[r²SCAN on r²SCAN+rVV10 geometries] α-cristobalite SiO₂(101) with 4.9 Q³ silanols/nm², adsorbed product of the step O-Hf(NEtMe)3* + H → O-Hf(NEtMe)2(NMeCHMe)* + H2 (earlier: Hf(NEtMe)4 binds at O-H and loses NEtMe as HNEtMe), coverage 0.61 per nm² (remark: the product may have lower forms): ΔE_vac relative to the adsorbate-free surface = -0.43 eV
[r²SCAN on r²SCAN+rVV10 geometries] H–Si(100)(2×1) with one Si–H bond per dimer atom, intact adsorbed SiH2, coverage 0.85 per nm² (remark: at best metastable, as a reacted form is lower): ΔE_vac relative to the adsorbate-free surface = 0.24 eV
[r²SCAN on r²SCAN+rVV10 geometries] amorphous Al₂O₃ with a surface OH density of 7.2 nm⁻², intact adsorbed tBuNH2, coverage 0.90 per nm² (remark: one small patch, and a learned potential made the glass; the surface is metastable, as it has a lower form): ΔE_vac relative to the adsorbate-free surface = -0.82 eV
[r²SCAN on r²SCAN+rVV10 geometries] amorphous InGaZnO₄ with a surface OH density of 6.9 nm⁻², adsorbed product of the step O-ZnEt* + H2O → O-Zn(OH)* + C2H6 (earlier: ZnEt2 binds at O-H and loses Et as C2H6), coverage 0.86 per nm² (remark: one small patch, and a learned potential made the glass; the surface is metastable, as it has a lower form; the product may have lower forms): ΔE_vac relative to the adsorbate-free surface = -0.01 eV